Simulation summary

r2SCAN gives the (1 0 0) surface of orthorhombic Br1 F2 K3 [Immm, No. 71] (8.5 Å slab) an E_vac − E_VBM of 5.35 eV.
PET-OMat-S (machine-learned potential) predicts that orthorhombic Ge2 Ni3 Ru1 [Pmc2₁, No. 26] has a shear modulus (VRH average) of 51.43 GPa, an aggregate Young's modulus Y (VRH) of 141.1 GPa, a Poisson's ratio (Voigt–Reuss–Hill average) of 0.371, an aggregate compressional wave velocity VP of 5.203 km s⁻¹, a polycrystalline transverse sound velocity of 2.353 km s⁻¹ and a θD from elastic constants of 339.6 K.
PET-OMat-S (machine-learned potential) predicts that Zr_Ta× in tetragonal ordered Hf₀.₅Zr₀.₅TaGe [I4mm, No. 107] (supercell size: 30 atoms, reference: pure elements) has a defect formation energy of 0.06 eV.
r2SCAN predicts that V_Mg× in a sheet of Mg1 O4 Sn3 (32-atom supercell) has a total spin magnetic moment of the cell of 2 μ_B and a largest atomic spin magnetic moment of 0.108 μ_B.
LDA gives In_Al (site 2 of 4) in trigonal Al4 Cu5 Ni1 [P3m1, No. 156] (In doping level: 25%) a D(E) averaged from about 0.4 eV below to about 0.4 eV above EF of 0.524 states/eV per atom.
mTASK gives triclinic Gd2 O7 V2 [P1̄, No. 2] (remark: not the ground state) a largest atomic spin magnetic moment of 6.784 μ_B.
r2SCAN predicts that Te_Hg× (site 2 of 2) in monoclinic ordered Cd₀.₆Hg₀.₄Te [Cm, No. 8] (supercell size: 30 atoms, reference: pure elements) has a defect formation energy of 1.65 eV.
M08-HX gives V_Te× (site 3 of 3) in monoclinic ordered Hg₀.₈Zn₀.₂Se₀.₄Te₀.₆ [Cm, No. 8] (30-atom supercell) a calculated widest band gap in the vicinity of the Fermi level of 2.445 eV and a calculated occupied-unoccupied gap of 2.445 eV.